CdBeS2 (I-42d), neutral Cd vacancy, Cd-rich by r²SCAN => defect formation enthalpy ΔH_f 4.09 eV